Computed values

We ran r²SCAN on B3 Fe5 Mn1 (space group #63) and found that its total magnetic moment per atom is 1.6 μ_B/atom.
We ran r²SCAN on CsNa2YBi2 (space group Pmmn) and found that its formation energy is -0.7 eV atom⁻¹.
When Al1 Li5 N16 Tc8 (space group #12) is calculated with r²SCANh, the average volume per atom is 9 Å³ per atom.
We ran r²SCAN on La3 O6 Sc1 (space group #148) and found that its shear modulus G is 45 GPa and its modulus of elasticity is 121 GPa.
We ran r²SCAN on GdGaO2 (space group P21) and found that its ρ_calc is 7.07 g/cm3, its energy relative to competing phases is 65 meV/atom, its cohesive energy per atom is 5.86 eV atom⁻¹ and its electronic DOS g(EF) is 0.04 per eV per atom.
We ran r²SCAN on Ge2 La3 Nb2 (space group #65) and found that its formation energy is -0.5 eV atom⁻¹.
When Co4 Cr1 Ge1 Si3 Ti3 (space group #6) is calculated with r²SCAN, the average volume per atom is 13 Å³ per atom.
When Cd1 Ga2 Sb2 Te1 (space group #44) is calculated with r²SCAN, the formation energy is -0.3 eV atom⁻¹.